Calculated properties

PBEsol gives Ca2 Ge1 O6 Sn3 (space group Cm) a mean nearest-neighbour (NN) distance of calcium for a coordination number of 4 of 2.257 angstrom and a mean nearest-neighbour (NN) distance of germanium for a coordination number of 4 of 2.037 angstrom.